Calculated properties

[ωB97M-V/SMD//B3LYP-D4] oxidation of the Ge–H bond in the SiGe cluster model Ge(SiH3)2(OH)–H by HO2⁻ in water, one-step oxidation, [etchant] = 1 M, 3 extra explicit H2O (remark: this method missed its lab check; probably too high, as this functional overestimates saddles with a long O-O bond; ωB97M-V's barriers for Ge and SiGe are far above those from measured etch rates): Gibbs free energy of activation ΔG‡ at 25 °C for the greatest climb from the reactants or any previously reached minimum = 112.9 kJ/mol, common logarithm of the transition-state theory (TST) rate per bond per second in 1 molar etchant at 25 °C = -7.0, Eyring log(k2/M⁻¹ s⁻¹) per bond at 25 °C and infinite dilution = -7.0
[ωB97M-V/SMD//B3LYP-D4] Si–Ge bond cleavage in SiH2(OH)-GeH3 (a cluster model of SiGe) by F⁻ in aqueous solution, 1 M etchant, 3 more waters treated explicitly, associative channel (remark: this method missed its lab check; rough, as its top isn't a saddle; ωB97M-V's barriers for Ge and SiGe are far above those from measured etch rates): Gibbs free energy of activation ΔG‡ at 25 °C for the greatest climb from the reactants or any previously reached minimum = 31.6 kJ/mol, common logarithm of the transition-state theory (TST) rate per bond per second in 1 molar etchant at 25 °C = 7.3, Eyring log(k2/M⁻¹ s⁻¹) per bond at 25 °C and infinite dilution = 7.3
[PBE0-D3(BJ)/SMD//B3LYP-D4] the aqueous oxidation of the Si-H bond of Si(OSiH3)(SiH3)2-H (a cluster model of silicon's native oxide) by H2O2 with HF, 3 further explicit waters, etchant at 1 mol/L, its parts already together, multistep oxidation (remark: this method missed its lab check): Gibbs free energy of activation ΔG‡ at 25 °C for the greatest climb from the reactants or any previously reached minimum = 89.5 kJ/mol, log10(k_Eyring/s⁻¹) per bond at 25 °C with 1 mol/L pre-associated etchant = -2.9
[ωB97M-V/SMD//B3LYP-D4] wet-etch step in which aqueous HF2⁻ breaks the Si-O bond of the SiO2 cluster model Si(OH)2F-OSi(OH)3, 1 M etchant, 6 more waters treated explicitly, associative channel (remark: this method missed its lab check): Gibbs free energy of activation ΔG‡ at 25 °C for the greatest climb from the reactants or any previously reached minimum = 34.7 kJ/mol, common logarithm of the transition-state theory (TST) rate per bond per second in 1 molar etchant at 25 °C = 6.7, Eyring log(k2/M⁻¹ s⁻¹) per bond at 25 °C and infinite dilution = 7.1
[r2SCAN-D4/SMD//B3LYP-D4] Si-Si bond oxidation by H2O2 in water (silicon cluster model SiH2(SiH3)-SiH3), stepwise oxidation mechanism, 6 additional explicit waters, etchant concentration 1 mol/L (remark: this method missed its lab check): Gibbs free energy of activation ΔG‡ at 25 °C for the greatest climb from the reactants or any previously reached minimum = 78.3 kJ/mol, common logarithm of the transition-state theory (TST) rate per bond per second in 1 molar etchant at 25 °C = -0.9
[ωB97M-V/SMD//B3LYP-D4] reaction Si(OSiH3)3-OH + HO2⁻ (aq, Si-O cleavage, anion O-O bond kept, SiO2 cluster model), 3 added explicit waters, c(etchant) = 1 mol/L, associative path instead of the lowest path located (remark: this method missed its lab check): Gibbs free energy of activation ΔG‡ at 25 °C for the greatest climb from the reactants or any previously reached minimum = 74.4 kJ/mol
[ωB97M-V/C-PCM//B3LYP-D4] neutral In–N bond hydrolysis in InCl2(H2O)–NHIn(OH)2(H2O) (InN cluster model) in water, pure-water hydrolysis, 3 explicit water molecules added (remark: this method missed its lab check; the metal has fewer neighbors than in many solids, so may react far more easily than its film; the metal may hold too few waters; ωB97M-V's barriers on metals are below measured ones; forms with a further bridge, which can be much lower, were left out): Gibbs free energy of activation ΔG‡ at 25 °C for the greatest climb from the reactants or any previously reached minimum = 57.6 kJ/mol, log10(k_Eyring/s⁻¹) per bond at 25 °C in pure water = 2.7
[PBE0-D3(BJ)/SMD//B3LYP-D4] aqueous Al-Sb scission with HF as the etching species (AlCl2(H2O)-SbH2 cluster for AlSb), plus 3 explicit H2O, etchant conc. 1 M, route beginning with attachment of the incoming group to the metal (remark: this method missed its lab check; the metal has fewer neighbors than in many solids, so may react far more easily than its film; the metal may hold too few waters; ωB97M-V's barriers on metals are below measured ones): Gibbs free energy of activation ΔG‡ at 25 °C for the greatest climb from the reactants or any previously reached minimum = 53.7 kJ/mol, common logarithm of the transition-state theory (TST) rate per bond per second in 1 molar etchant at 25 °C = 3.4
[r2SCAN-D4/SMD//B3LYP-D4] germanium–germanium bond cleavage of GeH(GeH3)2–GeH3 by acid hydrolysis with H3O⁺ in water, modelling germanium, extra explicit waters: 3, etchant: 1 M, mechanism: direct (no adduct), path: alternative to the lowest found (remark: this method missed its lab check; ωB97M-V's barriers for Ge and SiGe are far above those from measured etch rates): Gibbs free energy of activation ΔG‡ at 25 °C for the greatest climb from the reactants or any previously reached minimum = 186.5 kJ/mol
[ωB97M-V/C-PCM//B3LYP-D4] Ge–N bond cleavage in GeF3-NH2 (a cluster model of an oxidized germanium nitride surface) by HF2⁻ in aqueous solution, 3 added explicit waters, c(etchant) = 1 mol/L, associative path instead of the lowest path located (remark: this method missed its lab check; rough, as a constrained structure stands in for a saddle): Gibbs free energy of activation ΔG‡ at 25 °C for the greatest climb from the reactants or any previously reached minimum = 85.3 kJ/mol
[LC-ωPBE-D3(BJ)/SMD//B3LYP-D4] the aqueous cleavage of the Ge-Se bond of GeH2(OH)-SeGeH3 (a cluster model of GeSe) by HF, 3 further explicit waters, etchant at 1 mol/L, associative path (remark: this method missed its lab check): Gibbs free energy of activation ΔG‡ at 25 °C for the greatest climb from the reactants or any previously reached minimum = 66.4 kJ/mol, common logarithm of the transition-state theory (TST) rate per bond per second in 1 molar etchant at 25 °C = 1.2
[ωB97M-V/SMD//B3LYP-D4] aqueous Sn-O scission with H3PO4 as the etching species (SnF3-OSn(OH)3 cluster for SnO2), pathway other than the lowest located, new ligand first coordinates at the metal center, 3 additional waters treated explicitly, 1 molar etchant (remark: this method missed its lab check; rough, as a constrained structure stands in for a saddle; the metal has fewer neighbors than in many solids, so may react far more easily than its film; the metal may hold too few waters; ωB97M-V's barriers on metals are below measured ones; forms with a further bridge, which can be much lower, were left out): Gibbs free energy of activation ΔG‡ at 25 °C for the greatest climb from the reactants or any previously reached minimum = 73.2 kJ/mol
[PBE0-D3(BJ)/SMD//B3LYP-D4] the aqueous cleavage of the Si-C bond of Si(OH)3-CH2SiH3 (a cluster model of SiC or SiCO) by HF, 3 further explicit waters, etchant at 1 mol/L, a second alternative to the lowest path found, direct path with no adduct (remark: this method missed its lab check): Gibbs free energy of activation ΔG‡ at 25 °C for the greatest climb from the reactants or any previously reached minimum = 165.0 kJ/mol
[DLPNO-CCSD(T)/CBS//B3LYP-D4 plus ωB97M-V/SMD solvation] H2O2 oxidation of the Si–H bond of the Si model cluster Si(SiH3)3–H in water, 1 further explicit water, etchant at 1 mol/L, an alternative to the lowest path found, one-step oxidation (remark: this method missed its lab check; a closed shell was kept, though an open one is lower): Gibbs free energy of activation ΔG‡ at 25 °C for the greatest climb from the reactants or any previously reached minimum = 137.8 kJ/mol
[DLPNO-CCSD(T)/CBS//B3LYP-D4 plus ωB97M-V/SMD solvation] Si–Si cleavage through NH3-assisted water attack on SiH(OH)2-SiH3 (a molecular model of silicon) in aqueous solution, 1 M etchant, 3 more waters treated explicitly, associative channel (remark: this method missed its lab check): Gibbs free energy of activation ΔG‡ at 25 °C for the greatest climb from the reactants or any previously reached minimum = 60.3 kJ/mol, common logarithm of the transition-state theory (TST) rate per bond per second in 1 molar etchant at 25 °C = 2.2
[ωB97M-V/C-PCM//B3LYP-D4] the aqueous cleavage of the Si-N bond of Si(NH2)3-NH2 (a cluster model of silicon nitride) by HF2⁻, 6 further explicit waters, etchant at 1 mol/L, an alternative to the lowest path found, associative path (remark: this method missed its lab check; ωB97M-V's Si-N barriers are far below those from measured etch rates): Gibbs free energy of activation ΔG‡ at 25 °C for the greatest climb from the reactants or any previously reached minimum = 42.0 kJ/mol
[PBE0-D3(BJ)/SMD//B3LYP-D4] wet-chemical scission of the tin silicate model compound SiF3–OSn(OH)3 at its Si–O linkage by F⁻ in aqueous medium, 1 M etchant, 3 more waters treated explicitly, associative channel (remark: this method missed its lab check; the metal has fewer neighbors than in many solids, so may react far more easily than its film; the metal may hold too few waters; forms with a further bridge, which can be much lower, were left out): Gibbs free energy of activation ΔG‡ at 25 °C for the greatest climb from the reactants or any previously reached minimum = 30.5 kJ/mol, common logarithm of the transition-state theory (TST) rate per bond per second in 1 molar etchant at 25 °C = 7.4
[LC-ωPBE-D3(BJ)/SMD//B3LYP-D4] oxidation of the silicon–hydrogen bond of SiH3-H with H2SO5 in aqueous medium, one-step oxidation by 1 molar preassociated etchant with 3 added explicit waters (remark: this method missed its lab check; B3LYP-D4 and ωB97M-V disagree, so the saddle may be misplaced): Gibbs free energy of activation ΔG‡ at 25 °C for the greatest climb from the reactants or any previously reached minimum = 174.5 kJ/mol, log10(k_Eyring/s⁻¹) per bond at 25 °C with 1 mol/L pre-associated etchant = -17.8
[r2SCAN-D4/SMD//B3LYP-D4] the aqueous cleavage of the Si-C bond of SiF3-CH3 (a cluster model of a low-k organosilicate) by water, 1 further explicit water, in pure water, an alternative to the lowest path found, associative path (remark: this method missed its lab check; a structure keeps a stray imaginary mode): Gibbs free energy of activation ΔG‡ at 25 °C for the greatest climb from the reactants or any previously reached minimum = 144.7 kJ/mol
[ωB97M-V/C-PCM//B3LYP-D4] aqueous Ge-Se scission with HBr as the etching species (GeH2(OH)-SeGeH3 cluster for GeSe), direct mechanism with no adduct intermediate, 3 additional explicit waters, preformed etchant complex at 1 mol/L (remark: this method missed its lab check; the vibrations don't confirm a saddle): Gibbs free energy of activation ΔG‡ at 25 °C for the greatest climb from the reactants or any previously reached minimum = 77.9 kJ/mol, log10(k_Eyring/s⁻¹) per bond at 25 °C with 1 mol/L pre-associated etchant = -0.8
[ωB97M-V/C-PCM//B3LYP-D4] Ge-Ge bond cleavage by HF in the germanium cluster model GeH2(GeH3)-GeH3 in water, extra explicit waters: 6, etchant: 1 M, mechanism: direct (no adduct), path: alternative to the lowest found (remark: this method missed its lab check; rough, as a constrained structure stands in for a saddle; ωB97M-V's barriers for Ge and SiGe are far above those from measured etch rates): Gibbs free energy of activation ΔG‡ at 25 °C for the greatest climb from the reactants or any previously reached minimum = 178.8 kJ/mol
[LC-ωPBE-D3(BJ)/SMD//B3LYP-D4] the aqueous oxidation of the Si-Ge bond of Si(GeH3)(OH)2-GeH3 (a cluster model of SiGe) by H2O2, 2 further explicit waters, etchant at 1 mol/L, multistep oxidation (remark: this method missed its lab check; a lower path may exist; ωB97M-V's barriers for Ge and SiGe are far above those from measured etch rates): Gibbs free energy of activation ΔG‡ at 25 °C for the greatest climb from the reactants or any previously reached minimum = 105.7 kJ/mol, common logarithm of the transition-state theory (TST) rate per bond per second in 1 molar etchant at 25 °C = -5.7
[PBE0-D3(BJ)/SMD//B3LYP-D4] Si–O bond cleavage by aqueous H2F3⁻ in the low-k organosilicate cluster model Si(CH3)2(OH)-OSi(OH)3, 3 added explicit waters, c(etchant) = 1 mol/L, associative path instead of the lowest path located (remark: this method missed its lab check): Gibbs free energy of activation ΔG‡ at 25 °C for the greatest climb from the reactants or any previously reached minimum = 81.6 kJ/mol
[ωB97M-V/C-PCM//B3LYP-D4] the aqueous cleavage of the Si-Si bond of SiH(OSiH3)2-SiH3 (a cluster model of silicon's native oxide) by NH2O⁻, 3 further explicit waters, etchant at 1 mol/L, associative path (remark: this method missed its lab check): Gibbs free energy of activation ΔG‡ at 25 °C for the greatest climb from the reactants or any previously reached minimum = 29.7 kJ/mol, common logarithm of the transition-state theory (TST) rate per bond per second in 1 molar etchant at 25 °C = 7.6